We ran PBEsol+SOC on tetragonal BaRaTe6 [#81] and found that its electron effective mass is 0.21 m_e.
We ran DFT (LDA) on orthorhombic Al5P3As2 [#44] (remark: doubtful) and found that its electron effective mass is 0.32 m_e.
When monoclinic K2CdPbO4 [#10] is calculated with EV93, the electron effective mass is 0.40 m_e.
When rhombohedral Pb3SiO6 [#148] is calculated with DFT-r2SCAN, the electron effective mass is 3.77 m_e.
When monoclinic Ca4SOF4 [#12] is calculated with r2SCAN+D3(BJ)-ATM (remark: doubtful), the electron effective mass is 0.54 m_e.
When tetragonal ZnHfN2 [#122] is calculated with DFT-r2SCAN, the electron effective mass is 0.61 m_e.
We ran DFT-PBEsol on orthorhombic BaSrZnP2 [#36] and found that its electron effective mass is 0.33 m_e.
When rhombohedral potassium thioantimonite (K3SbS3) [#160] is calculated with DFT-PBEsol (remark: doubtful), the electron effective mass is 0.76 m_e.